Simulation summary

Crystal, Symmetry, Theory, Formation energy [eV per atom]
CSe2, Pbcn, r²SCAN+D3(BJ), 0.67